First-principles data

compound & space group & functional & remark & net magnetization [Bohr magnetons per atom] \\
\hline
Ba$_5$Ir$_2$O$_{12}$ & R$\bar{3}$m & r2SCAN & - & 0.00 \\
RbSrLa(PO$_4$)$_2$ & P6$_4$ & r2SCAN & - & 0.00 \\
GeTa4S8 & P63/mmc & r2SCAN+rVV10 & - & 0.00 \\
RbCu$_9$ZnMnSb$_4$S$_{13}$ & C2 & HSE06 & the magnetic order is undecided & 0.17 \\
CsTa8Te12 & P-1 & vdW-DF-cx & - & 0.00 \\
Mo$_2$Os$_2$Ir$_5$Pt & C2/m & r2SCAN & - & 0.00 \\
TiB$_3$O$_6$ & P6$_3$cm & r2SCAN & - & 0.00 \\
Pd3Be2P & P4/mmm & PBEsol & - & 0.00 \\